DFT results

CdScLiP₂ (space group P3m1) | r2SCAN+rVV10 | energy above competing phases: 89 meV/atom
GaInZnSe₄ (space group I4̄) | r²SCAN | energy above competing phases: 4 meV/atom
B2 PdZr | r²SCAN | energy above competing phases: 104 meV/atom | states at Fermi level: 1.09 per eV per atom
sodium hexafluoroaluminate (space group R3) | r²SCAN | energy above competing phases: 14 meV/atom
SnAlSbO₆ (space group P312) | r²SCAN | energy above competing phases: 44 meV/atom
Nb₅B₃C (space group Cmcm) | r²SCAN | energy above competing phases: 79 meV/atom | cohesive energy: 7.17 eV/atom | states at Fermi level: 0.38 per eV per atom
Ga4Al2O9 (space group C2/m) | r²SCAN | energy above competing phases: 5 meV/atom
SnLiSb (space group R3m) | r²SCAN | energy above competing phases: 56 meV/atom | states at Fermi level: 0.14 per eV per atom